Compound & Case & Method & Remark & Result & experimental value \\
\hline
cubic TiN (100) contact on cubic K$_{2}$PdCl$_{6}$ (100) & - & r²SCAN+rVV10 with HSE06 band edges & this method failed a lab check: a barrier's change between two metals on one substrate & barrier height Φ$_{Bn}$ 0.43 eV; barrier height Φ$_{Bp}$ 1.71 eV & - \\
TiPt$_{3}$/Si (111) interface & - & r²SCAN with HSE06 band edges & this method failed its lab check & barrier height Φ$_{Bn}$ 0.84 eV; barrier height Φ$_{Bp}$ 0.28 eV & - \\
crystalline Os$_{3}$Zn gate electrode on amorphous ZrO$_{2}$, with 4.5 O/nm² at the interface & - & r2SCAN meta-GGA & a learned potential made the glass; this method failed its lab check & metal gate effective work function 5.056 eV & - \\
amorphous Ga$_{0.9}$Si$_{0.1}$O$_{1.55}$ deposited on GaN & - & r²SCAN with hybrid band edges & a learned potential made the glass & valence band step from the insulator to the semiconductor 1.359 eV & - \\
largely disordered La$_{3}$Cr gate electrode on amorphous ZrO$_{2}$, with 2 O/nm² at the interface & - & r²SCAN with HSE06 band edges & a learned potential made the glass; doubtful & barrier height Φ$_{Bp}$ 4.401 eV & - \\
NiSi(010)/Si(001) junction with Pt replacing Ni at the interface & 1.69×10¹⁴ atoms/cm² & HSE06 hybrid DFT & an idealized interface; the same calculation in r2SCAN failed its lab check & n-type Schottky barrier height 0.69 eV; barrier height for hole injection from the contact 0.46 eV & - \\
Pt on AlSb(110) & - & r²SCAN with HSE06 band edges & this method failed a lab check: a barrier's change between two contacts on one III–V crystal; this method failed a lab check: a barrier's change between two nitrides or other such compounds on Si or Ge & barrier height Φ$_{Bn}$ 1.05 eV; barrier height Φ$_{Bp}$ 0.53 eV & Pt on AlSb: Schottky barrier for holes 0.58 eV (p-type) \\
orthorhombic NiGe (001)/tetragonal Ba$_{4}$Sb$_{2}$O (001) junction & - & r²SCAN+rVV10 & this method failed a lab check: work of separation & work of separation 1.25 J/m² & - \\
amorphous NbO$_{1.82}$N$_{0.45}$ deposited on GaN & - & r²SCAN with hybrid band edges & a learned potential made the glass & valence band step from the insulator to the semiconductor 0.265 eV & - \\
tetragonal CuInSe$_{2}$ (103) on tetragonal AgAlSe$_{2}$ (103), fit 2 & - & r²SCAN+rVV10 with dielectric-dependent hybrid r²SCAN band edges & not checked against measurements & valence band step from the substrate to the film 0.92 eV; conduction band step from the substrate to the film -1.08 eV & - \\
P21/c BaO2H2(001) on P63mc GaN(10-10) & - & r²SCAN+rVV10 & - & work of separation 1.41 J/m²; shortest interatomic distance across the interface 1.91 Å; interfacial dipole energy -2.77 eV & - \\
GdB$_{6}$/6H-SiC (000$\bar{1}$) interface & - & r2SCAN meta-GGA & - & interfacial energy γ 2.27 J/m² & - \\
cubic BeSe (111)A on trigonal HfS$_{2}$ (0001) & - & r²SCAN+rVV10 with HSE06 band edges & - & valence band step from the substrate to the film 1.27 eV; conduction band step from the substrate to the film 2.76 eV & - \\
SrTiO$_{3}$/LaAlO$_{3}$ heterostructure on a (001) NdGaO$_{3}$ substrate & - & a dielectric-dependent hybrid + SOC & this method failed a lab check: barrier for electrons & conduction band step from the first layer to the second layer 1.732 eV & - \\
1T-PtTe$_{2}$ (0001)/cubic TbHg (111) junction & - & r²SCAN+rVV10 & - & work of separation 1.89 J/m²; shortest interatomic distance across the interface 2.82 Å; work function difference (film minus the substrate) 1.70 eV & - \\
Ti (0001)/BaO-terminated cubic perovskite-structured BaZrO$_{3}$ (001) stack & - & r²SCAN+rVV10 with HSE06 band edges & - & barrier height Φ$_{Bn}$ 0.41 eV & - \\
amorphous Sm$_{0.6}$Hf$_{0.4}$O$_{1.7}$ deposited on 4H-SiC & - & dielectric-dependent PBE0 & a learned potential made the glass; 4f levels left out & theoretical insulator bandgap E$_{g}$ 5.865 eV & - \\
I4/m Ti5Te4(110) on P2/c InTaO4(010) & - & r²SCAN+rVV10 with HSE06 band edges & this method failed a lab check: a barrier's change between two metals on one substrate & barrier height Φ$_{Bn}$ 1.05 eV; barrier height Φ$_{Bp}$ 4.31 eV & - \\
ScAu/ZnO (0001) interface & - & r²SCAN with HSE06 band edges & this method failed its lab check & barrier height Φ$_{Bn}$ -0.80 eV; barrier height Φ$_{Bp}$ 3.30 eV & - \\
tetragonal TiH$_{2}$ (101)/tetragonal Sn (100) junction & - & r²SCAN+rVV10 & - & work of separation 1.39 J/m²; shortest interatomic distance across the interface 2.51 Å; work function difference (film minus the substrate) -0.09 eV & - \\
fcc Ni (111)/trigonal HfS$_{2}$ (0001) junction & - & r²SCAN+rVV10 & this method failed a lab check: work of separation & work of separation 1.24 J/m² & - \\
substitutional N impurity (Ge or Si site) at the SiO$_{2}$/Si$_{0.5}$Ge$_{0.5}$(001) interface & 1.62×10¹⁴ atoms/cm² & r2SCAN meta-GGA & another sort of site lies lower; energies inside the oxide are probably several eV too high; a lone dopant may differ; an idealized interface; this method failed its lab check & E$_{rel}$ of an interstitial in the Si$_{0.5}$Ge$_{0.5}$ interior vs. the main interface site 0.79 eV; site energy when replacing germanium in the interior of Si$_{0.5}$Ge$_{0.5}$, with the main interface site taken as zero 1.53 eV; energy at the Ge site in the sixth atomic layer of Si$_{0.5}$Ge$_{0.5}$ relative to the main interface site 1.46 eV; relative energy (substituting for Si in atomic layer 3 of Si$_{0.5}$Ge$_{0.5}$, vs. main interface site) 1.34 eV; substitutional impurity energy on the silicon site in the second atomic plane of Si$_{0.5}$Ge$_{0.5}$, referenced to the principal interface site 0.26 eV; substitutional impurity energy on the germanium site in the second atomic plane of Si$_{0.5}$Ge$_{0.5}$, referenced to the principal interface site 0.00 eV & - \\
In0.0625Al0.9375As/GaAs0.75Sb0.25 on In0.0625Al0.9375As(110) & - & HSE06 + SOC & - & conduction band step from the first layer to the second layer -0.134 eV; valence band step from the second layer to the first layer -0.902 eV; theoretical band gap of the first layer 1.975 eV; theoretical band gap of the second layer 0.939 eV & - \\
F-43m ZnTe(110) on I-42d CuAlTe2(110) & - & r²SCAN+rVV10 with dielectric-dependent hybrid r²SCAN band edges & - & valence band step from the substrate to the film -0.32 eV & - \\
amorphous YO$_{1.09}$N$_{0.27}$ deposited on 4H-SiC & - & dielectric-dependent PBE0 & a learned potential made the glass & theoretical insulator bandgap E$_{g}$ 3.799 eV & - \\
cubic FeNi$_{3}$ (110)/β-Ta$_{2}$N (10$\bar{1}$0) junction & - & r²SCAN+rVV10 & - & work of separation 4.20 J/m²; shortest interatomic distance across the interface 1.90 Å; work function difference (film minus the substrate) 0.19 eV & - \\
LaAlO₃(0001) (R3̄c) deposited on BaNiO₃(101̄0) (P6₃/mmc) & - & r²SCAN+rVV10 with HSE06 band edges & - & valence band step from the substrate to the film -0.37 eV; conduction band step from the substrate to the film 1.68 eV & - \\
amorphous Zr$_{0.9}$Mg$_{0.1}$O$_{1.9}$ deposited on GaN & - & r²SCAN with hybrid band edges & a learned potential made the glass; this method failed a lab check: barrier for electrons & conduction band step from the semiconductor to the insulator 1.206 eV & - \\
Yb$_{3}$Si$_{5}$/O-terminated diamond (110) interface & - & r²SCAN with HSE06 band edges & this method failed its lab check & barrier height Φ$_{Bn}$ 2.49 eV; barrier height Φ$_{Bp}$ 2.81 eV & - \\
cubic RuAl (110) contact on cubic Y$_{2}$O$_{3}$ (110) & - & r²SCAN+rVV10 with HSE06 band edges & this method failed a lab check: a barrier's change between two metals on one substrate & barrier height Φ$_{Bn}$ 2.16 eV; barrier height Φ$_{Bp}$ 3.52 eV & - \\
P63/mmc Cr2AlC(0001) on P-3m1 BaMg2P2(0001) & - & r²SCAN+rVV10 & - & shortest interatomic distance across the interface 2.46 Å; interfacial dipole energy 2.08 eV & - \\
tetragonal AlInP$_{2}$ (112) [zincblende (110)] on tetragonal AgInS$_{2}$ (110), fit 2 & - & r²SCAN+rVV10 with dielectric-dependent hybrid r²SCAN band edges & not checked against measurements & valence band step from the substrate to the film 0.34 eV; conduction band step from the substrate to the film 0.96 eV & - \\